* ZnCu2GeTe4 (Ama2): MACE-MPA-0 (machine-learned potential) shear modulus (VRH average) 17.84 GPa, polycrystalline Young's modulus (Hill) 47.17 GPa, largest normal-mode wavenumber at the simulation cell's Brillouin-zone center 198.9 cm⁻¹, ΔE relative to the I-42m configuration 1.119 meV atom⁻¹, VRH Poisson's ratio 0.322, longitudinal wave velocity of the polycrystalline aggregate 3.460 km/s
* CoRuNb (P63/mmc): SevenNet-l3i5 (machine-learned potential) shear modulus (VRH average) 14.69 GPa, polycrystalline Young's modulus (Hill) 43.14 GPa, C11 270.0 GPa, C12 246.2 GPa, C13 161.6 GPa, C33 351.6 GPa
* Ni7CoB4 (Amm2): SevenNet-0 (machine-learned potential) shear modulus (VRH average) 72.10 GPa, polycrystalline Young's modulus (Hill) 196.0 GPa, VRH Poisson's ratio 0.359, longitudinal wave velocity of the polycrystalline aggregate 6.386 km/s, transverse elastic wave velocity in the polycrystal 2.991 km/s, θ_D from elastic constants 485.4 K
* PbHgBeSe4 (I-4): PET-OMAD-S (machine-learned potential) shear modulus (VRH average) 16.20 GPa, polycrystalline Young's modulus (Hill) 41.98 GPa, C11 46.68 GPa, C12 21.59 GPa, C13 31.34 GPa, C33 50.07 GPa
* GaHgMn2 (P4/mmm): PET-OMat-S (machine-learned potential) shear modulus (VRH average) 41.74 GPa, polycrystalline Young's modulus (Hill) 105.6 GPa, C11 114.4 GPa, C12 48.95 GPa, C13 56.79 GPa, C33 121.4 GPa
* BaLa5S8 (I-4): PET-OMat-S (machine-learned potential) shear modulus (VRH average) 30.64 GPa, polycrystalline Young's modulus (Hill) 79.41 GPa, C11 115.3 GPa, C12 38.45 GPa, C13 38.12 GPa, C33 123.4 GPa
* Pd7Ta (C2/m): EAM (force field) shear modulus (VRH average) 28.28 GPa, polycrystalline Young's modulus (Hill) 80.18 GPa, VRH Poisson's ratio 0.418, longitudinal wave velocity of the polycrystalline aggregate 3.979 km/s, transverse elastic wave velocity in the polycrystal 1.497 km/s, θ_D from elastic constants 204.0 K
* Ta2CrCN2 (I4/mmm): PET-OMat-S (machine-learned potential) shear modulus (VRH average) 86.62 GPa, polycrystalline Young's modulus (Hill) 232.8 GPa, C11 420.9 GPa, C12 218.3 GPa, C13 192.8 GPa, C33 267.8 GPa
* Pt2YSb (P63/mmc): PET-OMat-S (machine-learned potential) shear modulus (VRH average) 40.42 GPa, polycrystalline Young's modulus (Hill) 108.8 GPa, C11 179.9 GPa, C12 125.9 GPa, C13 72.23 GPa, C33 170.0 GPa
* La3O4At (P4/mmm): PET-MAD-S 1.6 (machine-learned potential) shear modulus (VRH average) 30.49 GPa, polycrystalline Young's modulus (Hill) 76.12 GPa, C11 121.8 GPa, C12 51.11 GPa, C13 23.07 GPa, C33 58.21 GPa
* PbCu2S3 (Cc): PET-OMAD-S (machine-learned potential) shear modulus (VRH average) 11.98 GPa, polycrystalline Young's modulus (Hill) 33.87 GPa, VRH Poisson's ratio 0.414, longitudinal wave velocity of the polycrystalline aggregate 3.752 km/s, transverse elastic wave velocity in the polycrystal 1.437 km/s, θ_D from elastic constants 177.2 K
* CuAg2La2 (C2/m): PET-MAD-S 1.6 (machine-learned potential) shear modulus (VRH average) 16.94 GPa, polycrystalline Young's modulus (Hill) 46.53 GPa, VRH Poisson's ratio 0.374, longitudinal wave velocity of the polycrystalline aggregate 3.345 km/s, transverse elastic wave velocity in the polycrystal 1.503 km/s, θ_D from elastic constants 173.4 K
* SnNa2F6 (P-31m): PET-MAD-S 1.6 (machine-learned potential) shear modulus (VRH average) 25.03 GPa, polycrystalline Young's modulus (Hill) 64.23 GPa, C11 71.09 GPa, C12 30.12 GPa, C13 41.89 GPa, C33 78.76 GPa
* NaAg2GeSi (I4mm): PET-OMat-S (machine-learned potential) shear modulus (VRH average) 16.12 GPa, polycrystalline Young's modulus (Hill) 43.94 GPa, C11 86.08 GPa, C12 19.57 GPa, C13 47.09 GPa, C33 91.39 GPa
* Ga3Hf2Si (Fddd): SevenNet-0 (machine-learned potential) shear modulus (VRH average) 28.96 GPa, polycrystalline Young's modulus (Hill) 79.71 GPa, VRH Poisson's ratio 0.376, longitudinal wave velocity of the polycrystalline aggregate 3.937 km/s, transverse elastic wave velocity in the polycrystal 1.754 km/s, θ_D from elastic constants 227.1 K
* SnClI (Pnma): rVV10 shear modulus (VRH average) 9.70 GPa, polycrystalline Young's modulus (Hill) 24.69 GPa, VRH Poisson's ratio 0.272
* Sn4Sc8TeSe3 (R-3m): PET-OMat-S (machine-learned potential) shear modulus (VRH average) 25.42 GPa, polycrystalline Young's modulus (Hill) 67.15 GPa, C11 85.93 GPa, C12 46.82 GPa, C13 49.90 GPa, C33 99.02 GPa
* Ni5Pt2Ru2 (C2/m): MACE-MPA-0 (machine-learned potential) shear modulus (VRH average) 91.36 GPa, polycrystalline Young's modulus (Hill) 241.2 GPa, VRH Poisson's ratio 0.320, longitudinal wave velocity of the polycrystalline aggregate 5.198 km/s, transverse elastic wave velocity in the polycrystal 2.675 km/s, θ_D from elastic constants 381.2 K
* Mg4KAs3 (P4/mmm): PET-OMat-S (machine-learned potential) shear modulus (VRH average) 9.63 GPa, polycrystalline Young's modulus (Hill) 25.71 GPa, C11 77.59 GPa, C12 13.57 GPa, C13 6.85 GPa, C33 38.21 GPa
* TaCoRuAl5 (Pmm2): MACE-MPA-0 (machine-learned potential) (remark: doubtful: it relaxed to a cell whose proportions differ from the given one's by over 8%) shear modulus (VRH average) 36.39 GPa, polycrystalline Young's modulus (Hill) 101.5 GPa, VRH Poisson's ratio 0.395, longitudinal wave velocity of the polycrystalline aggregate 5.531 km/s, transverse elastic wave velocity in the polycrystal 2.302 km/s, θ_D from elastic constants 318.8 K
* Mg4RbP3 (R-3m): MACE-MPA-0 (machine-learned potential) shear modulus (VRH average) 23.69 GPa, polycrystalline Young's modulus (Hill) 60.49 GPa, C11 91.25 GPa, C12 42.35 GPa, C13 20.41 GPa, C33 68.18 GPa
* AlNb2TiC2 (P63/mmc): MACE-MPA-0 (machine-learned potential) shear modulus (VRH average) 128.0 GPa, polycrystalline Young's modulus (Hill) 322.3 GPa, C11 395.6 GPa, C12 148.2 GPa, C13 136.9 GPa, C33 368.5 GPa
* Pt3Co4Ni3 (P3m1): EAM (force field) shear modulus (VRH average) 55.63 GPa, polycrystalline Young's modulus (Hill) 151.8 GPa, C11 263.9 GPa, C12 169.6 GPa, C13 133.2 GPa, C33 276.6 GPa
* Be2Cd5S6Se (R3m): PET-OMat-S+D3(BJ) (machine-learned potential) shear modulus (VRH average) 18.73 GPa, polycrystalline Young's modulus (Hill) 51.05 GPa, C11 81.23 GPa, C12 45.73 GPa, C13 46.83 GPa, C33 129.1 GPa
* CaLaFe4Ge4 (P4/mmm): SevenNet-0 (machine-learned potential) shear modulus (VRH average) 22.73 GPa, polycrystalline Young's modulus (Hill) 58.75 GPa, C11 96.47 GPa, C12 49.84 GPa, C13 36.45 GPa, C33 41.59 GPa
* CuNiCoZr (Pmmm): SevenNet-0 (machine-learned potential) shear modulus (VRH average) 35.33 GPa, polycrystalline Young's modulus (Hill) 97.11 GPa, VRH Poisson's ratio 0.374, longitudinal wave velocity of the polycrystalline aggregate 4.616 km/s, transverse elastic wave velocity in the polycrystal 2.068 km/s, θ_D from elastic constants 290.3 K
* PbHfZn2O6 (R3): SevenNet-0 (machine-learned potential) shear modulus (VRH average) 52.03 GPa, polycrystalline Young's modulus (Hill) 139.0 GPa, C11 235.8 GPa, C12 122.8 GPa, C13 94.25 GPa, C33 188.9 GPa
* AlGa4In3N8 (Pm): PET-OMAD-S (machine-learned potential) shear modulus (VRH average) 75.19 GPa, polycrystalline Young's modulus (Hill) 194.8 GPa, VRH Poisson's ratio 0.295, empirical-model Hv 11.35 GPa, longitudinal wave velocity of the polycrystalline aggregate 6.461 km/s, transverse elastic wave velocity in the polycrystal 3.482 km/s
* AlIn3NP3 (P3m1): MACE-MPA-0 (machine-learned potential) shear modulus (VRH average) 34.29 GPa, polycrystalline Young's modulus (Hill) 89.78 GPa, C11 130.8 GPa, C12 62.85 GPa, C13 44.85 GPa, C33 139.6 GPa
* SnThTe3 (P21/m): MACE-MPA-0 (machine-learned potential) shear modulus (VRH average) 19.71 GPa, polycrystalline Young's modulus (Hill) 50.10 GPa, VRH Poisson's ratio 0.271, longitudinal wave velocity of the polycrystalline aggregate 2.982 km/s, transverse elastic wave velocity in the polycrystal 1.672 km/s, θ_D from elastic constants 170.1 K
* Sr2HfZrP4 (P-1): MACE-MPA-0 (machine-learned potential) shear modulus (VRH average) 49.03 GPa, polycrystalline Young's modulus (Hill) 121.8 GPa, largest normal-mode wavenumber at the simulation cell's Brillouin-zone center 320.1 cm⁻¹, energy difference ΔE with respect to the P2/m arrangement having 46% dissimilar-atom pairs 169.7 meV atom⁻¹, VRH Poisson's ratio 0.242, longitudinal wave velocity of the polycrystalline aggregate 5.296 km/s
* Ni6CrY (P4/mmm): PET-OMat-S (machine-learned potential) shear modulus (VRH average) 66.63 GPa, polycrystalline Young's modulus (Hill) 173.2 GPa, C11 217.9 GPa, C12 99.51 GPa, C13 115.0 GPa, C33 205.7 GPa